Calculated properties

LAK on r2SCAN geometries gives an O atom (bonded to 1 In, 1 Ga and 2 Zn; to 1 In, 1 Ga and 1 Zn without the defect; 3.58 Å from the defect) at interstitial H (charge +1; as a hydroxyl; nearest metals Zn at 2.5 Å, Zn at 2.5 Å, In at 2.6 Å, In at 2.8 Å and In at 3.1 Å) in a-InGaZnO$_{4}$ (remark: such values missed their lab check; a learned potential made the glass; includes a lasting rearrangement of the glass) an oxygen-17 quadrupolar coupling C_Q of -2.67 MHz.